Relaxed structures from a DFT study of a Si vacancy near the interface of Al2O3 on 4H-SiC(0001)

They can include metastable forms and reference structures, such as a clean host or a free molecule. Learned potentials proposed many of the starting structures, and made any amorphous part.

A periodic cell (Al100C150H8O162Si149, net moment 2 μB), relaxed in HSE06:
569
Lattice="10.6706 11.0892 0 -11.5242 11.0892 0 0.2194 0.2714 24.2736" pbc="T T T"
C -3.356 11.879 0.135
C 7.746 11.89 0.119
C -0.775 3.084 0.234
C -3.791 3.747 0.219
C -4.621 6.652 0.235
C 0.439 8.199 0.228
C -5.52 9.622 0.193
C 5.582 9.635 0.165
C -1.212 14.166 0.232
C -4.225 14.832 0.232
C -7.248 15.523 0.189
C 3.843 15.527 0.185
C -5.047 17.745 0.225
C -0.004 19.29 0.219
C -2.845 20.005 0.23
C 0.053 0.093 0.288
C -7.681 7.513 0.288
C 3.427 7.517 0.28
C -2.422 8.905 0.264
C -8.518 10.475 0.281
C 2.583 10.48 0.263
C -0.375 11.172 0.298
C -6.357 12.607 0.341
C 4.738 12.612 0.315
C 2.211 2.337 0.39
C 1.29 5.234 0.384
C -1.641 5.975 0.439
C 1.777 13.424 0.372
C 0.847 16.32 0.376
C -2.089 17.061 0.452
Si -2.495 2.523 0.796
Si -6.369 6.189 0.777
Si 4.733 6.19 0.763
Si -4.209 8.396 0.802
Si 6.896 8.41 0.761
Si 8.996 10.683 0.849
Si -5.048 11.349 0.819
Si 6.052 11.362 0.796
Si -2.93 13.605 0.805
Si 5.172 14.362 0.85
Si 0.455 1.84 0.894
Si -3.372 5.447 0.912
Si 1.712 7.008 0.892
Si -7.186 9.205 0.914
Si 3.921 9.216 0.888
Si -10.234 9.895 0.889
Si 0.877 9.893 0.894
Si -2.101 10.674 0.866
Si 0.023 12.924 0.889
Si -5.927 14.361 0.873
Si -3.821 16.534 0.931
Si 1.262 18.098 0.879
Si 2.635 4.058 1.026
Si -1.183 7.694 1.003
Si -8.042 12.156 0.999
Si 3.057 12.162 0.982
Si 2.195 15.142 1.007
Si -1.63 18.786 0.996
Si -0.392 4.74 1.067
Si -0.836 15.824 1.065
C -2.498 2.529 2.727
C -6.372 6.224 2.713
C 4.736 6.234 2.694
C -4.192 8.434 2.722
C 6.929 8.465 2.664
C 9.021 10.677 2.748
C -5.061 11.382 2.737
C 6.04 11.4 2.712
C -2.936 13.608 2.735
C 0.491 1.807 2.787
C -3.367 5.472 2.797
C 1.78 6.958 2.81
C -7.216 9.199 2.786
C 3.896 9.228 2.759
C -10.196 9.92 2.78
C 0.931 9.917 2.789
C -2.071 10.661 2.765
C -8.059 12.138 2.84
C 3.043 12.154 2.825
C 0.059 12.889 2.783
C -5.934 14.368 2.784
C 5.169 14.365 2.754
C -3.834 16.561 2.826
C 1.304 18.052 2.784
C 2.627 4.035 2.879
C -0.373 4.744 2.896
C -1.204 7.7 2.856
C 2.176 15.115 2.853
C -0.83 15.827 2.896
C -1.669 18.794 2.852
Si 5.213 7.969 3.262
Si -1.23 1.308 3.394
Si -2.098 4.239 3.437
Si -5.085 5 3.392
Si -2.93 7.202 3.413
Si -5.916 7.945 3.363
Si -8.923 8.686 3.416
Si 2.223 8.688 3.423
Si -0.783 9.436 3.424
Si -3.78 10.158 3.384
Si 7.312 10.179 3.36
Si -6.759 10.902 3.422
Si 4.349 10.925 3.406
Si -9.777 11.64 3.425
Si 1.332 11.646 3.42
Si -1.661 12.39 3.399
Si -4.643 13.117 3.377
Si 6.463 13.129 3.362
Si 3.477 13.884 3.436
Si -2.558 15.326 3.443
Si -5.563 16.11 3.447
Si 2.605 16.848 3.42
Si -3.402 18.304 3.412
Si -1.241 20.529 3.417
Si 0.916 3.513 3.472
Si 3.102 5.762 3.472
Si 0.084 6.476 3.473
Si -7.619 13.865 3.453
Si 0.467 14.599 3.465
Si -0.392 17.567 3.466
C -1.234 1.303 5.294
C 0.921 3.507 5.343
C -2.079 4.256 5.322
C -5.081 5.007 5.289
C 0.129 6.466 5.344
C -2.915 7.21 5.304
C -5.919 7.945 5.272
C 2.319 8.667 5.314
C -0.755 9.431 5.31
C -3.776 10.157 5.282
C 7.285 10.19 5.256
C -6.773 10.892 5.306
C 4.345 10.937 5.288
C -9.777 11.63 5.311
C 1.341 11.643 5.307
C -1.66 12.393 5.298
C -4.655 13.118 5.281
C 6.458 13.148 5.271
C -7.634 13.833 5.331
C 3.466 13.876 5.318
C 0.458 14.603 5.339
C -2.589 15.353 5.325
C 2.597 16.835 5.312
C -0.424 17.569 5.339
C -3.506 18.338 5.299
C 1.747 19.769 5.307
C -1.253 20.525 5.303
C 3.239 5.723 5.41
C -5.693 16.157 5.393
Si 0.477 1.777 5.94
Si -0.36 4.745 5.949
Si -3.365 5.49 5.925
Si -1.192 7.703 5.929
Si -4.21 8.436 5.919
Si 6.698 8.525 5.916
Si -7.206 9.168 5.924
Si 0.972 9.904 5.933
Si -2.067 10.658 5.919
Si 8.992 10.664 5.913
Si -5.066 11.385 5.917
Si 6.037 11.431 5.905
Si -8.065 12.112 5.933
Si 3.046 12.142 5.925
Si 0.049 12.868 5.938
Si -2.962 13.612 5.93
Si 8.156 13.623 5.926
Si -5.941 14.342 5.94
Si 5.18 14.373 5.919
Si 2.175 15.105 5.939
Si -0.851 15.836 5.945
Si -3.898 16.604 5.936
Si 4.313 17.321 5.925
Si 1.304 18.053 5.946
Si -1.736 18.811 5.925
Si 0.462 20.995 5.932
Si 2.636 3.987 5.959
Si 1.863 6.95 5.962
Si 4.063 9.2 5.955
C 4.642 5.808 6.091
C 4.729 6.151 7.623
C 0.474 1.769 7.822
C 2.609 3.981 7.834
C -0.376 4.735 7.828
C -3.361 5.49 7.805
C 1.769 6.944 7.831
C -1.22 7.705 7.804
C -4.223 8.433 7.805
C 6.84 8.441 7.8
C -7.213 9.168 7.817
C 3.902 9.177 7.833
C 0.925 9.9 7.812
C -2.084 10.656 7.801
C 8.991 10.658 7.798
C -5.078 11.375 7.8
C 6.018 11.394 7.794
C -8.066 12.118 7.814
C 3.041 12.134 7.807
C 0.054 12.863 7.819
C -2.957 13.603 7.815
C 8.144 13.613 7.814
C -5.918 14.334 7.817
C 5.183 14.365 7.806
C 2.182 15.093 7.823
C -0.823 15.824 7.825
C -3.804 16.572 7.803
C 4.316 17.315 7.813
C 1.317 18.036 7.827
C -1.687 18.795 7.797
C 0.47 20.986 7.814
Si -0.815 3.002 8.436
Si -1.654 5.987 8.443
Si 6.422 6.696 8.387
Si 3.486 7.424 8.395
Si 0.487 8.175 8.447
Si -2.515 8.928 8.434
Si 8.553 8.928 8.425
Si -0.367 11.127 8.428
Si -3.383 11.872 8.437
Si 7.708 11.884 8.437
Si -6.352 12.611 8.429
Si 4.75 12.635 8.423
Si 1.765 13.364 8.445
Si -1.247 14.087 8.434
Si -7.203 15.558 8.428
Si 3.895 15.588 8.438
Si -2.104 17.075 8.437
Si 0.027 19.262 8.444
Si -0.814 22.214 8.431
Si 1.334 5.216 8.461
Si -4.64 6.71 8.452
Si -5.503 9.654 8.457
Si 5.594 9.673 8.473
Si -8.496 10.402 8.453
Si 2.617 10.412 8.451
Si -9.339 13.349 8.454
Si -4.219 14.859 8.454
Si 6.886 14.872 8.454
Si 0.889 16.311 8.458
Si 3.027 18.536 8.452
C -0.829 2.986 10.314
C -1.641 6.002 10.313
C -4.636 6.703 10.336
C 3.47 7.428 10.306
C 0.489 8.161 10.339
C -2.524 8.935 10.31
C 8.557 8.937 10.303
C -0.368 11.113 10.31
C -3.409 11.867 10.333
C 7.686 11.875 10.332
C -6.352 12.631 10.297
C 4.748 12.645 10.294
C -1.258 14.071 10.311
C -7.198 15.57 10.323
C 3.897 15.579 10.331
C -2.082 17.09 10.306
C -5.088 17.79 10.285
C 3.018 18.53 10.348
C 0.041 19.248 10.338
C -0.806 22.201 10.312
C 1.327 5.2 10.363
C -5.516 9.649 10.361
C 5.582 9.665 10.365
C -8.496 10.418 10.356
C 2.61 10.426 10.355
C -9.332 13.361 10.361
C 1.77 13.369 10.355
C -4.206 14.883 10.365
C 6.895 14.891 10.368
C 0.889 16.291 10.365
Si 0.466 1.755 10.897
Si 2.625 3.998 10.941
Si -0.412 4.724 10.939
Si 4.759 6.212 10.925
Si 1.763 6.917 10.944
Si 3.877 9.158 10.936
Si 0.909 9.88 10.946
Si -2.099 10.653 10.898
Si 8.987 10.653 10.899
Si 0.045 12.848 10.893
Si -2.973 13.589 10.894
Si 8.125 13.594 10.895
Si -5.904 14.348 10.912
Si 5.195 14.359 10.915
Si 2.194 15.093 10.943
Si -0.853 15.813 10.935
Si 4.331 17.31 10.938
Si -1.683 18.811 10.95
Si 0.469 20.964 10.946
Si -3.313 5.547 11.031
Si -1.237 7.722 10.954
Si -4.223 8.419 10.991
Si 6.858 8.416 10.97
Si -7.227 9.161 10.953
Si -5.124 11.376 10.977
Si 5.972 11.387 10.979
Si -8.039 12.148 10.96
Si 3.063 12.156 10.957
Si -3.76 16.638 11.009
Si 1.314 18.007 10.962
H 0.485 1.705 12.372
H 4.737 6.195 12.415
H 0.069 12.799 12.368
H 4.301 17.285 12.429
O -0.527 4.658 12.521
O -2.02 10.731 12.532
O 9.067 10.734 12.532
O -0.978 15.748 12.517
O 2.79 4.017 12.622
O 1.857 6.879 12.607
O -1.347 7.899 12.607
O -4.183 8.288 12.589
O 6.89 8.279 12.567
O 3.744 9.243 12.591
O -7.347 9.253 12.604
O 0.887 9.681 12.59
O -5.35 11.428 12.606
O 5.742 11.432 12.607
O -7.889 12.244 12.637
O 3.21 12.249 12.635
O -3.086 13.525 12.558
O 8.008 13.533 12.558
O -5.908 14.278 12.584
O 5.191 14.287 12.587
O 2.357 15.108 12.624
O -3.571 16.827 12.632
O 1.4 17.962 12.625
O -1.793 18.991 12.602
O 0.452 20.765 12.589
O -3.101 5.718 12.658
Al -2.983 7.427 13.548
Al -6.856 10.824 13.469
Al 4.24 10.818 13.462
Al -7.489 13.999 13.547
Al 3.61 14.005 13.547
Al -3.433 18.516 13.533
Al -1.733 4.091 13.662
Al 2.02 8.486 13.655
Al -0.931 9.431 13.679
Al -1.962 12.119 13.746
Al 9.133 12.13 13.742
Al -4.617 13.447 13.746
Al -2.154 15.155 13.67
Al 1.576 19.573 13.666
Al -1.373 20.522 13.678
Al 6.481 13.458 13.752
Al 2.559 5.414 13.926
Al 2.125 16.504 13.929
O -0.77 2.608 14.134
O -1.188 13.684 14.134
O -0.627 11.107 14.409
O 10.465 11.111 14.405
O -3.352 3.776 14.583
O -2.394 8.901 14.611
O -8.384 10.132 14.592
O 2.723 10.129 14.588
O -3.568 12.113 14.599
O 7.528 12.119 14.597
O -6.378 13.05 14.635
O 4.723 13.062 14.637
O -3.779 14.86 14.576
O -2.844 19.996 14.601
O 3.937 4.391 14.725
O 2.872 7.076 14.717
O 3.507 15.485 14.725
O 2.442 18.167 14.72
O 0.485 8.784 14.769
O 0.041 19.866 14.769
Al -10.02 11.03 14.869
Al 1.082 11.02 14.872
O -9.512 12.743 14.886
O 1.591 12.734 14.895
O 1.27 4.54 14.951
O 0.841 15.622 14.954
Al 0.704 2.79 15.057
O -1.322 5.209 15.055
O -5.959 10.477 15.138
O 5.14 10.481 15.134
Al 0.282 13.869 15.064
O -1.749 16.283 15.056
O -3.459 6.819 15.236
O -3.884 17.903 15.227
Al -3.132 5.139 15.72
Al -3.557 16.224 15.716
Al -4.418 11.184 15.779
Al 6.681 11.187 15.774
Al 0.149 5.48 15.975
Al -0.28 16.563 15.977
Al -7.286 9.617 16.061
Al 3.816 9.619 16.062
Al -2.943 8.383 16.216
Al -6.786 12.462 16.239
Al 4.311 12.465 16.236
Al -3.375 19.47 16.21
Al -7.085 15.474 16.414
Al 4.013 15.477 16.413
Al 2.836 7.162 16.475
Al 2.408 18.249 16.478
O -0.14 2.394 16.64
O 0.97 6.891 16.61
Al 0.373 8.619 16.597
O -10.521 10.668 16.62
O 0.576 10.664 16.625
O -0.57 13.478 16.643
O 0.541 17.976 16.611
Al -0.057 19.705 16.595
O -6.575 8.01 16.823
O 4.525 8.009 16.818
O -8.796 8.879 16.84
O 2.306 8.881 16.844
O -5.3 15.457 16.757
O 5.798 15.462 16.757
O -3.733 10.014 16.893
O 7.363 10.016 16.888
O -5.128 12.47 16.894
O 5.97 12.472 16.892
O -7.634 11.12 17.023
O 3.465 11.122 17.023
O -7.481 13.856 17.133
O 3.617 13.859 17.131
O -1.821 19.548 17.147
O -1.392 8.458 17.154
O -2.21 5.073 17.32
O 3.25 5.533 17.26
O -2.639 16.16 17.319
O 2.821 16.622 17.261
Al 0.233 0.942 17.558
O 0.35 4.707 17.634
Al -0.196 12.028 17.564
O -0.08 15.791 17.636
O -3.808 7.451 17.712
Al -4.68 14.034 17.698
Al 6.419 14.037 17.694
O -4.236 18.538 17.704
Al -1.059 3.574 17.754
Al -1.489 14.659 17.756
Al -9.182 10.435 17.855
Al 1.917 10.437 17.857
O -2.998 13.718 18.091
O 8.102 13.722 18.088
Al -5.472 7.786 18.199
Al 5.627 7.785 18.197
Al 1.882 5.166 18.415
Al -2.459 6.483 18.363
O -9.684 12.178 18.38
O 1.413 12.18 18.381
Al 1.452 16.255 18.414
Al -2.885 17.573 18.358
O -1.445 11.23 18.545
O 9.65 11.235 18.534
O 0.581 9.062 18.63
Al -8.253 13.194 18.576
Al 2.844 13.198 18.573
O 0.155 20.153 18.623
Al -3.969 10.313 18.683
Al 7.126 10.317 18.674
O -5.55 9.484 18.89
O 5.546 9.486 18.883
Al -1.198 9.069 18.981
Al -1.625 20.164 18.975
O -0.47 2.631 19.244
O 2.372 3.551 19.202
O -0.901 13.714 19.245
O 1.943 14.64 19.203
O -8.393 9.981 19.342
O 2.7 9.988 19.347
O -1.28 7.241 19.427
Al -2.378 12.551 19.404
Al 8.722 12.555 19.398
O -5.362 14.552 19.367
O 5.734 14.555 19.361
O -1.708 18.334 19.422
O -5.74 6.465 19.517
O 5.361 6.463 19.514
O 6.944 11.904 19.546
O -6.928 12.277 19.487
O 4.169 12.28 19.482
O -2.904 9.306 19.619
O 8.189 9.306 19.606
O -4.153 11.9 19.552
O 1.697 6.429 19.687
Al -6.788 10.468 19.677
Al 4.308 10.47 19.67
O 1.267 17.518 19.683
O -2.968 5.519 19.77
Al 1.78 8.419 19.844
O -3.393 16.612 19.768
Al 1.35 19.512 19.845
Al -4.624 5.122 19.949
Al -5.048 16.21 19.949
Al 1.007 2.844 20.125
Al 0.577 13.93 20.122
Al -5.615 13.146 20.466
Al 5.486 13.147 20.456
O -7.734 8.12 20.631
O 3.375 8.123 20.619
Al -1.67 6.295 20.931
Al -2.096 17.388 20.927
O -1.315 20.803 20.939
O -0.89 9.703 20.97
Al -6.672 6.89 21.063
Al 4.43 6.89 21.061
O -10.005 12.465 21.051
O 1.083 12.463 21.055
O 0.687 4.182 21.211
O -1.912 12.248 21.211
O 9.19 12.251 21.202
O 0.25 15.27 21.204
Al 1.512 5.814 21.436
Al -2.578 9.191 21.419
Al 8.525 9.198 21.402
O -6.589 10.319 21.442
O 4.51 10.324 21.433
Al 1.079 16.9 21.43
O 1.369 9.087 21.53
Al -0.375 11.355 21.508
Al 10.728 11.356 21.5
O 0.937 20.193 21.531
O 3.428 5.472 21.615
O -7.109 13.645 21.621
O 3.99 13.65 21.611
O 2.993 16.561 21.612
O -0.074 6.843 21.742
O -2.819 7.403 21.72
O -0.499 17.938 21.734
O -3.239 18.501 21.72
O -4.652 5.15 21.786
O -4.324 13.432 21.801
O 6.776 13.435 21.789
O -5.076 16.241 21.786
O -5.376 7.873 21.866
O 5.728 7.877 21.857
O -1.848 4.701 22.023
Al 3.027 9.332 22.046
O -3.831 10.357 21.981
O 7.273 10.363 21.965
O -2.282 15.794 22.027
Al -8.073 9.331 22.054
Al -8.549 12.537 22.148
Al 2.553 12.541 22.133
Al -3.271 12.033 22.391
Al 7.832 12.038 22.378
Al -3.439 3.962 22.525
Al -0.004 8.525 22.544
Al -5.35 9.593 22.5
Al 5.754 9.6 22.479
Al -3.872 15.052 22.535
Al -0.428 19.611 22.539
Al -4.214 6.787 22.579
Al -7.584 15.155 22.635
Al 3.513 15.158 22.628
Al -4.635 17.879 22.572
Al -0.689 15.31 22.747
Al -0.253 4.229 22.752
O 2.756 10.971 23.037
O 3.528 8.062 23.144
O -1.734 9.139 23.14
O -8.333 10.967 23.054
O -11.123 11.465 23.15
O -2.141 20.254 23.113
O 2.612 2.821 23.209
O 1.235 5.274 23.243
O -7.573 8.062 23.153
O -0.04 11.429 23.159
O 2.18 13.912 23.192
O 0.79 16.359 23.236
H -6.162 12.885 23.521
H 4.93 12.885 23.495
H -1.368 6.294 23.625
H -1.84 17.372 23.636
